Computed values

An ordered monolayer of the carboxylic acid C13H26O2 (R-COOH → RCOO* + ½ H2, R = dodecyl) on bare (100) surface of ZrN (molecular coverage 3.82 nm⁻², 2 per periodic cell) was studied in BEEF-vdW on rev-vdW-DF2 geometries (remark: this kind of calculation missed its lab check; such changes were mostly too negative), where its work function change upon coating equals 0.24 eV.
Within rev-vdW-DF2, an ordered monolayer of the sulfonic acid C10H5F17O3S (R-SO3H → RSO3* + ½ H2, R = 1H,1H,2H,2H-perfluorodecyl) on clean Pt(111) (molecular coverage 3.75 nm⁻², 1 per periodic cell) (remark: this kind of calculation missed its lab check; such changes were mostly too negative; includes a rearrangement of the surface) is found to have a work function change upon coating of -0.59 eV.
Within optB88-vdW on rev-vdW-DF2 geometries, an ordered monolayer of the alkyne C6H10 (R-C≡CH → RCC* + ½ H2, R = butyl) on clean Ag(111) (molecular coverage 3.97 nm⁻², 2 per periodic cell) (remark: this kind of calculation missed its lab check; such changes were mostly too negative; noisy by about 0.05 eV) is found to have a work function change upon coating of -1.46 eV.
Within optB88-vdW on rev-vdW-DF2 geometries, an ordered monolayer of the thiol C12H26S (R-SH → RS* + H*, R = dodecyl, H* on a surface anion) on bare tetragonal SrTiO3(001), SrO-ended (molecular coverage 3.3 nm⁻², 1 per periodic cell) (remark: this kind of calculation missed its lab check; such changes were mostly too negative) is found to have a vacuum level shift ΔE_vac on coating, excluding band bending of 2.44 eV.
Within r2SCAN+rVV10 on rev-vdW-DF2 geometries, an ordered monolayer of the alkyne C20H38 (R-C≡CH → RCC* + ½ H2, R = octadecyl) on clean Al(111) (molecular coverage 4.15 nm⁻², 2 per periodic cell) (remark: this kind of calculation missed its lab check; such changes were mostly too negative; a thicker slab binds a little more weakly) is found to have a work function change upon coating of -1.14 eV.
An ordered monolayer of the carboxylic acid C8H8O2 (R-COOH → RCOO* + H*, R = benzyl, H* on a surface anion) on clean rutile TiO2(110) slab (molecular coverage 3.49 nm⁻², 2 per periodic cell) was studied in optB88-vdW on rev-vdW-DF2 geometries (remark: this kind of calculation missed its lab check; sensitive to the slab's thickness; such changes were mostly too negative), where its vacuum level shift ΔE_vac on coating, excluding band bending equals -1.00 eV.
An ordered monolayer of the phosphonic acid C6H2F5O3P (R-PO(OH)2 → RPO3H* + ½ H2, R = pentafluorophenyl) on clean Au(111) (molecular coverage 3.92 nm⁻², 2 per periodic cell) was studied in BEEF-vdW on rev-vdW-DF2 geometries (remark: this kind of calculation missed its lab check; such changes were mostly too negative; without the herringbone reconstruction), where its work function change upon coating equals 0.85 eV.
An ordered monolayer of the amine C4H11N (R-NH2 → RNH2*, R = butyl) on bare (110) surface of NiAl (molecular coverage 4.33 nm⁻², 1 per periodic cell) was studied in r2SCAN+rVV10 on rev-vdW-DF2 geometries (remark: this kind of calculation missed its lab check; such changes were mostly too negative), where its work function change upon coating equals -3.04 eV.
Within rev-vdW-DF2, an ordered monolayer of the phosphonic acid C10H6F17O3P (R-PO(OH)2 → RPO3* + H2, R = 1H,1H,2H,2H-perfluorodecyl) on clean Rh(111) (molecular coverage 2.3 nm⁻², 1 per periodic cell) (remark: this kind of calculation missed its lab check; such changes were mostly too negative) is found to have a work function change upon coating of 0.41 eV.
Within optB88-vdW on rev-vdW-DF2 geometries, an ordered monolayer of the silanetriol C8H20O3Si (O-H* + R-Si(OH)3 → O-Si(OH)2R* + H2O, R = octyl) on Si(111), with one OH on each top Si atom (molecular coverage 3.13 nm⁻², 2 per periodic cell) (remark: this kind of calculation missed its lab check; such changes were mostly too negative; the silanes aren't cross-linked) is found to have a vacuum level shift ΔE_vac on coating, excluding band bending of 0.28 eV.
Within BEEF-vdW on rev-vdW-DF2 geometries, an ordered monolayer of the aminosilane C10H12F5NSi (O-H* + R-SiMe2(NMe2) → O-SiMe2R* + HNMe2, R = pentafluorophenyl) on α-quartz SiO2(0001) with a surface concentration of geminal silanols of 9.7 × 10¹⁴ cm⁻² (molecular coverage 3.25 nm⁻², 2 per periodic cell) (remark: this kind of calculation missed its lab check; such changes were mostly too negative; includes a rearrangement of the surface) is found to have a vacuum level shift ΔE_vac on coating, excluding band bending of 0.12 eV.
An ordered monolayer of the carboxylic acid C12H25NO2 (R-COOH → RCOO* + ½ H2, R = 11-aminoundecyl) on clean Mo(110) (molecular coverage 3.58 nm⁻², 1 per periodic cell) was studied in BEEF-vdW on rev-vdW-DF2 geometries (remark: this kind of calculation missed its lab check; such changes were mostly too negative; a carboxylate has bent over, and binds through its carbon too), where its work function change upon coating equals -1.56 eV.